Simulation summary

(101) surface of α-cristobalite SiO2 with a single-silanol density of 4.9 nm⁻², C atom (in C5H9N2, which has no bond to the surface; bonded to H, C and N; one of 2 alike) of reacted 1,3-dimethylimidazol-2-ylidene (turned into C5H9N2 (with H from the slab, with no bond to the surface)), coverage 0.61 × 10¹⁴ cm⁻² | PBEsol ΔSCF on r²SCAN+rVV10 geometries (remark: its lab check passed, but had no case like this; other products may be lower) | C 1s XPS peak position on a binding-energy scale zeroed at the adsorbate-free surface's vacuum level and calibrated with one measured line: 292.17 eV
the gas-phase dissociative ionization e⁻ + WF4Cl → WF4 + Cl⁺ + 2 e⁻ | PBE0-D3(BJ)//ωB97X-D3(BJ) (remark: not checked against measurements) | thermochemical threshold at 0 K: 16.36 eV
SiH4 on GaN(0001) with F:top-Ga = 3:4, molecular adsorption, coverage 0.95 nm⁻² | r²SCAN+rVV10 (remark: the slab has an unscreened polarization field; at best metastable, as a reacted form is lower in r2SCAN+rVV10; a bond of the surface opens) | shortest H_ads–Ga_surf bond distance: 1.76 angstrom | largest Δd(Si-H) on adsorption: 0.067 angstrom
RuAl (space group Pm-3m), (110) surface plane, without surface reconstruction | LDA on rescaled PBEsol geometries (remark: not checked against measurements) | γ_surf: 2.6 J m-2
gaseous S2F10, name: disulfur decafluoride | ωB97M-V without VV10//ωB97X-D3(BJ) | dipole moment: 0.00 D
bare Ru(0001) slab, reaction MoO2Cl2 → MoO2Cl* + Cl* at a full inhibitor layer of 3-hexyne (bound by hexyne → C6H9* + ½ H2; 3.2 per nm²), 1.57 nm² of surface per supercell | rev-vdW-DF2//r²SCAN+rVV10 (remark: not checked against measurements) | reaction energy from the separated reactants to the adsorbed products: 0.29 eV
an isolated pair of neutral Li and Ni atoms, lowest electronic state found, spin-unrestricted | scalar-relativistic r²SCAN | S² expectation value at an internuclear distance of 0.7 Å: 0.75 | S² expectation value at an internuclear distance of 0.8 Å: 0.75 | S² expectation value at an internuclear distance of 0.9 Å: 0.76 | S² expectation value at an internuclear distance of 1 Å: 0.76 | S² expectation value at an internuclear distance of 1.1 Å: 0.76 | S² expectation value at an internuclear distance of 1.2 Å: 0.76
the reaction MoCp(CO)2(NO)* → MoCp(CO)(NO)* + CO* on Mo(110) precovered with 1.7 (Cp) per nm², 1.75 nm² cell | harmonic transition-state theory on rev-vdW-DF2 (remark: this method missed its lab check on clean surfaces' barriers; an adsorbed state may be short-lived; it may split as it lands; may be too fast, as any rise to the separated fragments isn't counted) | log10 k_fwd (s⁻¹) at 200 °C: 7.9 | log10 k_fwd (s⁻¹) at 300 °C: 8.8 | log10 k_fwd (s⁻¹) at 400 °C: 9.5